First-principles data

optB88-vdW predicts that tetragonal AuGaSe2 in I-42d, no. 122 has a maximum phonon frequency at Γ (simulation cell) of 217.2 cm-1.
PBEsol predicts that A15 Mo3Ga in Pm-3n has a maximum phonon frequency at Γ (simulation cell) of 294.3 cm-1, a ν_VRH of 0.282, a longitudinal sound velocity v_l (polycrystalline) of 6.475 km s⁻¹, a transverse sound velocity v_t of the polycrystalline aggregate of 3.570 km s⁻¹ and a θ_D^el of 482.0 K.
r²SCAN+D3(BJ) predicts that Ca3CdF4Cl4 in Pm has a maximum phonon frequency at Γ (simulation cell) of 372.6 cm-1 and a formation energy referenced to the R-3m phases of CdFCl and CaFCl of -3.340 meV per atom.
PBEsol predicts that tetragonal Y2GeMoO8 in I-4, no. 82 has a maximum phonon frequency at Γ (simulation cell) of 859.1 cm-1.
rVV10 predicts that monoclinic PtGa2S4 in C2/m, no. 12 has a maximum phonon frequency at Γ (simulation cell) of 348.3 cm-1.
rVV10 gives CaFCl in R-3m a maximum phonon frequency at Γ (simulation cell) of 344.2 cm-1.
HSE06 gives monoclinic Sr2BiSbO6 in C2/m, no. 12 a maximum phonon frequency at Γ (simulation cell) of 699.0 cm-1.
PBEsol gives Ag2Sb2Se3S3 in Cm a maximum phonon frequency at Γ (simulation cell) of 320.1 cm-1.
r2SCAN predicts that In3GaSbPAs2 in Cm has a maximum phonon frequency at Γ (simulation cell) of 311.1 cm-1 and a formation energy referenced to the Cm phases of In3GaP2As2 and In3GaSb2As2 of 30.73 meV per atom.
PET-OMAD-S (machine-learned potential) gives La3TlIn in Imm2 a maximum phonon frequency at Γ (simulation cell) of 137.3 cm-1 and a formation energy referenced to the Immm phases of La3In2 and La3Tl2 of -0.700 meV per atom.
r2SCAN predicts that cubic SrBrCl in F-43m, no. 216 has a maximum phonon frequency at Γ (simulation cell) of 168.2 cm-1 and a formation energy referenced to the Fm-3m phases of SrCl2 and SrBr2 of 16.25 meV per atom.
PET-MAD-S 1.6 (machine-learned potential) predicts that monoclinic Ba2Pb3SnS6 in C2, no. 5 has a maximum phonon frequency at Γ (simulation cell) of 245.5 cm-1.
PET-MAD-S 1.6 (machine-learned potential) predicts that monoclinic Cs2H2STe in Pm, no. 6 has a maximum phonon frequency at Γ (simulation cell) of 2633 cm-1.
PET-MAD-S 1.6 (machine-learned potential) gives HfTa2C2 in Immm a maximum phonon frequency at Γ (simulation cell) of 690.9 cm-1.
LDA gives RbAuC2 in P42/mmc (remark: doubtful: it relaxed to a cell whose proportions differ from the given one's by over 8%) a maximum phonon frequency at Γ (simulation cell) of 2028 cm-1.
HSE06 predicts that rhombohedral Al2GaAs3 in R3, no. 146 has a maximum phonon frequency at Γ (simulation cell) of 362.5 cm-1.
rigid-ion Morse (force field) predicts that rhombohedral LiFeZr2O6 in R3, no. 146 has a maximum phonon frequency at Γ (simulation cell) of 824.6 cm-1.
PBEsol gives monoclinic In3GaS2Se4 in Cm, no. 8 a maximum phonon frequency at Γ (simulation cell) of 364.1 cm-1, a formation energy referenced to the I41md phases of In2SSe2 and Ga2SSe2 of -0.503 meV per atom and a directional harmonic mean hole mass ⟨1/m_h*⟩⁻¹ of 0.396 m₀.
r2SCAN gives orthorhombic Sr2ZnBi2 in Cmc21, no. 36 a maximum phonon frequency at Γ (simulation cell) of 151.5 cm-1.
HSE06 predicts that triclinic AgCuGa2SeSTe2 in P1, no. 1 has a maximum phonon frequency at Γ (simulation cell) of 317.6 cm-1 and a formation energy referenced to the C2 phases of AgCuGa2Se2Te2 and AgCuGa2S2Te2 of -0.855 meV per atom.
PBEsol predicts that B3 magnesium telluride has a maximum phonon frequency at Γ (simulation cell) of 280.7 cm-1.
r2SCAN predicts that NiCu2Ag in P2/m (remark: doubtful) has a maximum phonon frequency at Γ (simulation cell) of 265.8 cm-1 and a formation energy referenced to the R-3m phases of NiCu3 and NiAg3 of 99.58 meV per atom.
r²SCAN+D3(BJ) predicts that Li2ZnCl4 in P-42m has a maximum phonon frequency at Γ (simulation cell) of 383.1 cm-1.
optB88-vdW predicts that cubic Hg4TeSe3 in P-43m, no. 215 has a maximum phonon frequency at Γ (simulation cell) of 175.2 cm-1 and a formation energy referenced to the F-43m phases of HgTe and HgSe of 6.599 meV per atom.